Computed values

Crystal, System, Theory, Remark, Result
the reaction BCl2* → BCl* + Cl* on Rh(111), -, rev-vdW-DF2, not checked against measurements, ΔE_rxn (species adsorbed separately) -0.91 eV
amorphous SiO2 with 4.1 OH/nm², "reaction C11H19O2* + H* → Hthd at a full inhibitor layer of 2,2,6,6-tetramethyl-3,5-heptanedione (enol) (bound by Hthd + OH* → C11H19O2* + H2O; 1.4 per nm²), surface cell area 1.45 nm²", transition-state theory on ωB97M-V//r²SCAN+rVV10, r2SCAN+rVV10 missed its lab check on layers' densities and losses; one patch of a glass that a learned potential made; the reference surface relaxed to a lower form; the slab has a lower form, forward activation energy from the Arrhenius equation at 250 °C 2.44 eV; log10 k_fwd (k_fwd in s⁻¹) at 250 °C -10.3; log10(k_rev/s⁻¹) at 250 °C 10.8; Arrhenius activation energy for desorption of the gaseous product at 250 °C 1.14 eV; log10 k in s⁻¹ for the product desorption step at 250 °C 6.5
monoclinic HfO2(001) slab contacted on both sides by TiN(111), Hf atom (bonded to 4 O at 2.02 to 2.34 Å and 1 Ti at 2.87 Å; 2.6 Å into the monoclinic HfO2(001) from the electrode's outer plane) in a stack, PBEsol ΔSCF on r²SCAN geometries, "atoms' shifts narrowly missed their lab check; one small model of the interface; a final state screened by an electron from the metal, up to 1 eV under the poorly screened one; the oxide's binding energies are probably too high", "Hf 4f core-level shift relative to the free HfF4 molecule (solid BE from E_F, molecular BE from E_vac) -9.51 eV"
gaseous WI2, name: tungsten diiodide, CCSD(T)//ωB97X-D3(BJ), "not checked against measurements; probably a little low, as the bonds to iodine come out too short", electron affinity at the fixed neutral geometry 1.91 eV; anion vertical detachment energy 2.31 eV
reaction of HBr with In(OH)2(H2O)–AsH2 (model compound for InAs) that cleaves the In–As linkage in aqueous solution, "3 extra explicit H2O, [preassociated etchant] = 1 M, via initial coordination of the entering group to the metal", r²SCAN-D4/SMD//B3LYP-D4, "this method missed its lab check; the change with temperature is unreliable; the metal has fewer neighbors than in many solids, so may react far more easily than its film; the metal may hold too few waters; ωB97M-V's barriers on metals are below measured ones", common logarithm of the transition-state theory (TST) rate per bond per second with 1 molar pre-associated etchant at 80 °C -0.7
clean (110) surface of RuAl, "F atom (bonded to Al of the surface) of reacted SF4 (split into FS (on Ru), F (on Al) and 2 × F (on Al and Ru)), surface concentration Γ = 1.00 nm⁻²", r²SCAN ΔSCF on r²SCAN+rVV10 geometries, "its lab check passed, but had no case like this; other products may be lower", F 1s XPS peak position on a Fermi-referenced binding-energy scale calibrated with one measured line 684.02 eV
reaction MoCp(CO)2(NO)* → Mo(cyclo[CCHCHCHCH])(CO)2(NO)* + H* on Mo(110) precovered with 1.1 (Cp) per nm², supercell area of 1.75 nm², RPBE//rev-vdW-DF2, "the barrier may be too high, as the path starts above the reactants' lowest state; the clean surface's value is doubtful", "ΔΔE_TS (covered − clean, each vs. gas phase) 0.20 eV"
bare tungsten(110), "reaction HfCp(NMe2)3 → Hf(C5H5)(NMe2)2* + NMe2* (HfCp(NMe2)3 = (cyclopentadienyl)tris(dimethylamido)hafnium) at a full inhibitor layer of (dimethylamino)trimethylsilane (bound by SiMe3(NMe2) → SiC5H14N* + ½ H2; 2.0 per nm²), surface cell area 1.48 nm²", optB88-vdW//r²SCAN+rVV10, "not checked against measurements; from a constrained structure, not a true saddle; the inhibitors move aside, over an unknown barrier", "ΔE‡ relative to the separated reactants 2.01 eV; activation energy from the adsorbed state 2.92 eV; change in transition-state energy on inhibition, inhibited minus uninhibited, most favourable site on each surface 4.24 eV"